With r2SCAN+rVV10 shifted to the HSE06 gap, we obtain for KTlSr2Br6 (R3) a n(0) of 1.75, a high-frequency relative permittivity of 3.08, a refractive index at a wavelength of 589 nm of 1.79, a zero-frequency electronic birefringence Δn(0) of 0.022, a refractive-index anisotropy at 589 nm of 0.025 and an Abbe number of 28.

With r2SCAN+rVV10 shifted to the HSE06 gap, we obtain for In2NaK3Br6 (C2/m, #12) a n(0) of 1.87, a high-frequency relative permittivity of 3.49, a refractive index at a wavelength of 589 nm of 1.94, a zero-frequency electronic birefringence Δn(0) of 0.014, a refractive-index anisotropy at 589 nm of 0.011 and an Abbe number of 17.

Calculations on Ca2CeCl8 (C2/m) with r2SCAN+rVV10 shifted to the HSE06 gap yield a n(0) of 1.86, a high-frequency relative permittivity of 3.47, a refractive index at a wavelength of 589 nm of 1.97, a zero-frequency electronic birefringence Δn(0) of 0.103, a refractive-index anisotropy at 589 nm of 0.133 and a direct absorption edge (α = 1 μm⁻¹) of 2.44 eV.

Calculations on Fe2Cs2Br7 (Cm, #8) with r2SCAN+U+rVV10 shifted to the HSE06 gap yield a n(0) of 1.83, a high-frequency relative permittivity of 3.36, a refractive index at a wavelength of 589 nm of 2.84, a zero-frequency electronic birefringence Δn(0) of 0.144, a refractive-index anisotropy at 589 nm of 2.294 and a direct absorption edge (α = 1 μm⁻¹) of 2.12 eV.